First-principles data

r²SCAN run on intermetallic CuAl (space group #123) finished: n(Cu 3d) per atom summed over filled states = 9.7, mean energy of the filled copper 3d states measured from the Fermi level = -4.62 eV, n(Al 3p) per atom summed over filled states = 2.5, mean energy of the filled aluminum 3p states measured from the Fermi level = -4.97 eV
r²SCAN run on Ba6RhAu2S (barium rhodium gold sulfide) (space group #146) finished: n(Ba 5p) per atom summed over filled states = 6.0, mean energy of the filled barium 5p states measured from the Fermi level = -14.17 eV, n(Rh 4d) per atom summed over filled states = 9.1, mean energy of the filled rhodium 4d states measured from the Fermi level = -1.59 eV, n(Au 5d) per atom summed over filled states = 9.9, mean energy of the filled gold 5d states measured from the Fermi level = -4.66 eV
r2SCAN+U run on Cs2UBr4F2 (space group C2/m) finished: n(Br 4p) per atom summed over filled states = 5.5, mean energy of the filled bromine 4p states measured from the valence band edge = -2.01 eV, n(F 2p) per atom summed over filled states = 5.4, mean energy of the filled fluorine 2p states measured from the valence band edge = -4.94 eV
r²SCAN run on intermetallic Hf6PdIn2 (space group #189) finished: n(Hf 5d) per atom summed over filled states = 3.0, mean energy of the filled hafnium 5d states measured from the Fermi level = -1.60 eV, n(Pd 4d) per atom summed over filled states = 9.0, mean energy of the filled palladium 4d states measured from the Fermi level = -4.44 eV, n(In 5s) per atom summed over filled states = 1.1, mean energy of the filled indium 5s states measured from the Fermi level = -6.11 eV
r²SCAN run on TlAlF4 (thallium aluminum fluoride) (space group #123) finished: n(Tl 6s) per atom summed over filled states = 1.8, mean energy of the filled thallium 6s states measured from the valence band edge = -1.80 eV, n(Tl 6p) per atom summed over filled states = 0.4, mean energy of the filled thallium 6p states measured from the valence band edge = -3.19 eV, n(Al 3p) per atom summed over filled states = 0.5, mean energy of the filled aluminum 3p states measured from the valence band edge = -4.76 eV
r²SCAN run on intermetallic Cu2IrIn (space group #123) finished: n(Cu 3d) per atom summed over filled states = 9.7, mean energy of the filled copper 3d states measured from the Fermi level = -3.00 eV, n(Ir 5d) per atom summed over filled states = 8.3, mean energy of the filled iridium 5d states measured from the Fermi level = -2.47 eV, n(In 5s) per atom summed over filled states = 1.2, mean energy of the filled indium 5s states measured from the Fermi level = -6.77 eV
r²SCAN run on BaTa8O14 (barium tantalum oxide) (space group #55) finished: n(Ba 5p) per atom summed over filled states = 5.9, mean energy of the filled barium 5p states measured from the valence band edge = -13.15 eV, n(Ta 5d) per atom summed over filled states = 3.0, mean energy of the filled tantalum 5d states measured from the valence band edge = -3.80 eV, n(O 2p) per atom summed over filled states = 4.9, mean energy of the filled oxygen 2p states measured from the valence band edge = -5.43 eV
r²SCAN run on intermetallic CaMgIn (space group #139) finished: n(In 5s) per atom summed over filled states = 1.7, mean energy of the filled indium 5s states measured from the Fermi level = -5.40 eV, n(In 5p) per atom summed over filled states = 3.4, mean energy of the filled indium 5p states measured from the Fermi level = -1.59 eV